Simulation summary

A defect pair of a missing C atom and a vanadium-for-Si substitution in 4H-silicon carbide (space group #186) (4H polytype, charge -2, spin 1/2, on the hexagonal site of C and the quasi-cubic site of Si, about Cs symmetry, nucleus: Si with 3 C at 1.91 to 1.92 Å and 1 V at 2.49 Å, 2.49 Å from the atom with the most spin) was studied in DD-PBE0 on HSE06 geometries, where its net spin on the atom (in its Voronoi cell) equals -0.044 electrons.

A K-for-Si substitution in zircon (ZrSiO4) (in the growth that favours it most, with chemical potentials relative to the elements of -2.85 eV for K and -7.11 eV for Si) was studied in r2SCAN with HSE06 band edges (remark: not converged with the cell's size; not checked against measurements), where its formation energy with Fermi level at valence band top (charge +3) equals 4.82 eV, its formation energy with Fermi level at valence band top (charge +2) equals 4.22 eV, its formation energy with Fermi level at valence band top (charge +1) equals 5.84 eV, its formation energy with Fermi level at valence band top (charge 0) equals 8.06 eV, its formation energy with Fermi level at valence band top (charge -1) equals 10.53 eV and its formation energy with Fermi level at valence band top (charge -3) equals 16.40 eV.

The recoil ejection of Ti from the surface of TiN(100) with each replaced N exchanged for 2 O, 8.4 per nm², starting from the bare surface (kick along the outward normal to the Ti atom, which has 4 Ti-O bonds to the surface and lies 0.61 Å below the highest atom, 0.71 nm² cell at 0 K, one trajectory after a recoil of 15.6 eV) was studied in r2SCAN molecular dynamics, where its gain in potential energy (at 6.96 fs) equals 1.88 eV, its gain in potential energy (at 14.36 fs) equals 2.56 eV, its gain in potential energy (at 20.84 fs) equals 3.72 eV, its gain in potential energy (at 29.42 fs) equals 6.07 eV, its gain in potential energy (at 39.54 fs) equals 8.11 eV and its gain in potential energy (at 49.66 fs) equals 8.84 eV.

The reaction N-H* + SiH3(NiPr2) → N-SiH3* + HNiPr2 (first ligand exchange) on amorphous Si3N4 with 4.3 NH2 and 4.3 NH per nm² (1.16 nm² cell) was studied in r2SCAN+rVV10 (remark: not checked against measurements; one patch of a glass that a learned potential made), where its adsorption energy before reaction (negative if bound) equals -0.71 eV.

Within DFT (r2SCAN), Ta at the Σ3 (112) symmetric tilt boundary with a [1-10] tilt axis in fcc rhodium (1.41 solute atoms per nm²) (remark: this method missed its lab check; the solute's site lies off the boundary plane) is found to have a segregation energy from its most stable site in bulk Rh (negative if bound) (most stable site) of 0.10 eV.

the In-P bond-breaking step in wet etching of InP (modeled by the In(OH)2(H2O)-PH2 cluster) by liquid water (4 further explicit waters, in pure water, hydrolysis) was studied in PBE0-D3(BJ)/SMD//B3LYP-D4 (remark: this method missed its lab check; the metal has fewer neighbors than in many solids, so may react far more easily than its film; the metal may hold too few waters; ωB97M-V's barriers on metals are below measured ones), where its Gibbs energy barrier at 25 °C (largest rise from the reactants or any minimum reached first) equals 80.6 kJ/mol and its log10 of the Eyring rate per bond in s⁻¹ (25 °C, in pure water) equals -1.3.

Within rev-vdW-DF2, Si3H8* on Si-terminated C54-TiSi2(111) precovered by F* at 13.2 nm⁻² (1.36 nm² cell) (remark: the surface itself rearranges; the layer rearranges into a lower form than its reference; it may split as it lands; the layer has a lower arrangement that the search missed; the search may have missed a lower arrangement of the layer; may include a further rebuilding of the surface; the layer is metastable) is found to have a longest Si-H bond length within the adsorbate of 1.50 Å and a Si-Si bond length within the adsorbate of 2.34 Å.

gaseous CF3SH (name: trifluoromethanethiol) was studied in G0W0@ωB97X-D3(BJ)//ωB97X-D3(BJ), where its binding energy of occupied level 1 (counted from the highest, with levels of like energy grouped) equals 11.0 eV, its binding energy of occupied level 2 (counted from the highest, with levels of like energy grouped) equals 13.6 eV, its binding energy of occupied level 3 (counted from the highest, with levels of like energy grouped) equals 15.1 eV, its binding energy of occupied level 4 (counted from the highest, with levels of like energy grouped) equals 15.6 eV, its binding energy of occupied level 5 (counted from the highest, with levels of like energy grouped) equals 16.2 eV and its binding energy of occupied level 6 (counted from the highest, with levels of like energy grouped) equals 16.4 eV.

The band of the bend of OH bonded to two Zn (the lower in wavenumber of 2 such; one mode per cell) at the reacting site after the step O-H* + MoO2Cl2 → O-MoO2Cl* + HCl on amorphous InGaZnO4 with 6.9 OH per nm² (1.2 nm² cell) was studied in DFT-PBEsol (remark: such values missed their lab check in r2SCAN+rVV10; one small patch, and a learned potential made the glass; the product may have lower forms), where its harmonic wavenumber equals 636 cm-1.

Within PBEsol ΔSCF on r2SCAN+rVV10 geometries, a C atom (in CH3Ga; bonded to 3 H and Ga) of the adsorbed product of the step O-H* + O-GaMe2* → (O)2GaMe* + CH4 (earlier: GaMe3 binds at O-H and loses Me as CH4) on hydroxylated rutile SnO2(110) with surface densities of 4.7 terminal and 4.7 bridging OH per nm² (coverage 0.78 per nm²) (remark: not checked against measurements; the product may have lower forms) is found to have a core-level C 1s binding-energy shift (relative to C bonded to 3 H and Ga in gaseous GaMe3) of -0.55 eV.

A defect pair of a Ge-for-Al substitution and a Cl-for-O substitution in sapphire (alumina) (charge +1, spin 1/2, about C1 symmetry, nucleus: Ge with 5 O at 1.83 to 2.21 Å and 1 Cl at 2.38 Å, part of the defect and with the most spin) was studied in DD-PBE0 on HSE06 geometries (remark: this charge is never the stable one), where its quadrupole coupling eQVzz/h of ⁷³Ge equals 37.6 MHz and its net spin on the atom (in its Voronoi cell) equals 0.391 electrons.

A surface Ga atom (bonded to 3 O, and to Cl of the adsorbate; 0.2 Å below the adsorbate-free surface's top heavy atom) beside intact adsorbed SiMe3Cl on β-Ga2O3 (010) surface without adsorbates (coverage 0.73 per nm²) was studied in HSE06 ΔSCF on r2SCAN+rVV10 geometries (remark: its lab check passed, but had no case like this; the surface is metastable, as it has a lower form; its calibration, in a metal, may not carry over; at best metastable, as a reacted form is lower), where its core-level Ga 2p3/2 binding energy (from the vacuum level of the adsorbate-free surface, calibrated to one measured line) equals 1123.45 eV.

Within r2SCAN+rVV10, N2 adsorbed on the clean m-HfO2(001) surface (coverage 0.95 per nm², intact) (remark: the surface is metastable, as it has a lower form) is found to have a shortest bond from adsorbate N to surface Hf of 2.53 Å and a largest change in N-N bond length on adsorption of 0.000 Å.

The etch step (*O)SiF3 + Cl(g) → *O• + SiClF3(g) (Cl• breaking the last Si-O back bond, from the Si side; once the site has reacted with 1 HF) on SiO2(0001) (α-quartz) bearing 9.7 F nm⁻² (1.44 nm² cell) was studied in r2SCAN+rVV10, where its zero-point correction to the activation barrier (from the adsorbed state) equals -0.04 eV.

An ordered monolayer of the alcohol C8H18O (R-OH → RO* + H*, R = octyl, H* on a surface anion) on clean (-111) surface of monoclinic ZrO2 (4.51 molecules per nm², 2 per cell) was studied in rev-vdW-DF2 (remark: this kind of calculation missed its lab check; such tilts were far too large; protons moved, so the layer isn't quite the equation's product), where its mean tilt of the tails from the surface normal equals 41.5 degrees.

the gas-phase protolysis Ni(CH2CHCH2)Cp + PH3 → Ni(CH2CHCH2)(PH2) + CpH was studied in r2SCAN-D4//ωB97X-D3(BJ) (remark: the same calculation in ωB97M-V missed its lab check on activation energies; the saddle lies below the separated products), where its activation enthalpy at 298 K (from separated reactants, singlet path) equals 68.4 kJ/mol.

Within transition-state theory on RPBE with r2SCAN+rVV10's prefactor, a single Ta adatom at an A step (with a square microfacet) of Ir(111) (remark: the same calculation in r2SCAN+rVV10 missed its lab check on barriers) is found to have a rate per path of hopping along the step's foot (25 °C) of 0.00011 s⁻¹, a rate per path of hopping along the step's foot (100 °C) of 0.22 s⁻¹, a rate per path of hopping along the step's foot (250 °C) of 1300 s⁻¹ and a rate per path of hopping along the step's foot (400 °C) of 160000 s⁻¹.

the reaction (Cp)* → cyclo[CCHCHCHCH]* + H* on Ni-terminated δ-Ni2Si(100) (axes b < a < c) precovered with 15.3 Si per nm² (1.05 nm² cell) was studied in RPBE//rev-vdW-DF2 (remark: not checked against measurements; the surface itself rearranges), where its reaction energy (each species adsorbed separately) equals -0.18 eV.

the reaction Si3H8* → SiH3SiH2* + SiH3* on Si-terminated tetragonal MoSi2(112) precovered with 6.5 Br per nm² (1.24 nm² cell) was studied in r2SCAN+rVV10//rev-vdW-DF2 (remark: not checked against measurements; the surface itself rearranges; the layer rearranges into a higher form than its reference, and a lower one may exist; the layer has a lower arrangement that the search missed), where its reaction energy (each species adsorbed separately) equals 0.02 eV.

Vacancy-mediated Nb diffusion in ScAl (space group #221) (on Sc's site, paired with a vacancy of Sc, rich limits set by the pure elements or spontaneous vacancies, ignoring other compounds) was studied in DFT (r2SCAN) (remark: this method missed its lab check; the whole cell distorts, so it may depend on the cell's size; diffusion in real samples may be far faster), where its activation energy of diffusion with equilibrium vacancies (Sc-rich) equals 2.75 eV and its activation energy of diffusion with equilibrium vacancies (Al-rich) equals 1.77 eV.

Within LAK on r2SCAN geometries, an O atom (bonded to 1 In and 3 Zn; 3.40 Å from the defect) at an O vacancy (charge +2; the missing O was bonded to 2 In and 2 Zn; nearest metals Zn at 2.2 Å, Zn at 2.7 Å, In at 2.8 Å, In at 3.0 Å and Zn at 3.1 Å) in amorphous indium zinc oxide with an atomic In:Zn ratio of 1:2 (remark: such values missed their lab check; a learned potential made the glass) is found to have a quadrupole coupling C_Q of ¹⁷O of -2.82 MHz.

the reaction Ru(EtCp)(dmpd)(g) + 25 H2O(g) → Ru(s) + 11 CO2(g) + 3 CO(g) + 35 H2(g) (dmpd: 2,4-dimethylpentadienyl) was studied in r2SCAN+rVV10//rev-vdW-DF2 (remark: this method missed its lab check, putting depositions too far uphill), where its electronic reaction energy equals 18.99 eV, its reaction free energy with each gas at 1 bar (200 °C) equals 0.22 eV, its reaction free energy with each gas at 1 bar (300 °C) equals -2.36 eV and its reaction free energy with each gas at 1 bar (400 °C) equals -5.03 eV.

a bilayer of GaSe-type Ga2SSe (Se-Ga-Ga-S from the bottom) on PtSe2 in AbC BaaB stacking (sites lettered from the bottom, anions in capitals, strained to a common lattice) was studied in rev-vdW-DF2 with spin-orbit coupling (remark: not checked against measurements), where its valence band maximum relative to the vacuum above (at 0.24 of the way from Γ to K) equals -5.692 eV, its share of the valence band maximum on layer 1 from the bottom equals 69 %, its share of the valence band maximum on layer 2 from the bottom equals 31 %, its conduction band minimum relative to the vacuum above (at 0.72 of the way from Γ to K) equals -4.643 eV, its share of the conduction band minimum on layer 1 from the bottom equals 98 % and its share of the conduction band minimum on layer 2 from the bottom equals 2 %.

interstitial H in a non-crystalline In-Ga-Zn mixed oxide (In:Ga:Zn = 1:3:2 by moles of metal) (168-atom sample no. 1) was studied in HSE06 (relaxed in HSE06) + transition-state theory with r2SCAN prefactors (remark: a learned potential made the glass; the activation energy is too high, to judge by measurements), where its log10 of the defect's diffusivity in cm²/s (at 100 °C, Fermi level at the conduction band minimum, with trapping at charge -1) equals -19.1 and its log10 of the defect's diffusivity in cm²/s (at 200 °C, Fermi level at the conduction band minimum, with trapping at charge -1) equals -15.4.